Simulation summary

## beta-MoB (Cmcm), -1.6% biaxial strain in the (001) plane
revTPSS results
DOS within ~0.2 eV of EF: 0.423 states/eV per atom
average band velocity magnitude at EF: 6.107 10⁵ m/s

## TiVMoCo (Imm2)
hybrid DFT (HSE06) results
cell volume per atom: 13.4 A^3/atom

## CdZnIn4O8 (R3m), +1.6% biaxial strain in the (0001) plane
DFT (r2SCAN) results
softest optical mode frequency at q = 0 (negative if unstable): 75.20 cm-1

## LuSc3S4F4 (I4mm), +1.5% equibiaxial strain in (110)
r2SCAN+SOC results
cell volume per atom: 14.4 A^3/atom

## HfTiCSb (P63mc)
PET-OMat-S (machine-learned potential) results
formation energy: -0.74 eV atom⁻¹

## HfTiCN (P2/m)
DFT (r2SCAN) results
λep: 0.507
electronic mean free path ℓ at 300 K: 6.486 nm

## GaNbO4 (F-43m), +1.5% strain along the [110] axis, no transverse cell relaxation
N12 results
softest optical mode frequency at q = 0 (negative if unstable): 76.71 cm-1
average high-frequency dielectric constant: 2.365
zero-frequency electronic refractive index (directional average): 1.538

## CdAu2Al (P4/mmm)
PET-OMat-S (machine-learned potential) results
remark: without LO-TO splitting
highest phonon wavenumber at q = 0 (without LO–TO splitting): 219 cm-1

## YGaAl2N4 (Pmm2), keeping the ScGaAl2N4 lattice
DD-r2SCANH results
calculated energy gap: 3.39 eV

## CsRbPtH2 (R3m)
DFT (PBEsol) results
single-crystal elastic constant C33: 22.93 GPa
single-crystal elastic constant C44: 4.29 GPa
polycrystalline Poisson's ratio ν (Hill average): 0.343
isotropic aggregate VP: 2.078 km s⁻¹
transverse elastic wave velocity in the polycrystal: 1.015 km s⁻¹
θD from the mean sound velocity: 110.4 K

## La3BiO3 (C2/m)
r2SCAN+D3(BJ)-ATM results
formation energy: -3.06 eV atom⁻¹

## Ga2Al3N5 (R3m)
DFT (PBEsol) results
formation energy: -1.14 eV atom⁻¹